wurtzite aluminium nitride, aluminum-site ruthenium (Ru(Al)), charge -1, spin 1, about C3v symmetry, nucleus: Al with 4 N at 1.86 to 1.93 Å, 3.21 Å from the atom with the most spin, mean of 3 alike
functional: HSE
remark: the ground state is unsure; the isotropic part lacks core polarization
isotropic component of the aluminum-27 hyperfine interaction: 4.80 MHz
²⁷Al anisotropic hyperfine constant b (A∥ = a + 2b): 0.53 MHz

α-aluminum(III) oxide (space group R-3c), zirconium–calcium defect pair (Zr(Al)–Ca(Al)), charge +1, spin 1/2, about C1 symmetry, nucleus: Al with 6 O at 1.80 to 2.01 Å, 1.97 Å from the atom with the most spin
functional: HSE
remark: the isotropic part lacks core polarization
isotropic component of the aluminum-27 hyperfine interaction: -15.7 MHz
²⁷Al anisotropic hyperfine constant b (A∥ = a + 2b): -0.57 MHz